Computed values

Calculations on ZrSc2N2 (R-3m) with PET-MAD-S 1.6 (machine-learned potential) yield a lowest optical phonon at the zone centre (negative if imaginary) of 150.3 cm⁻¹.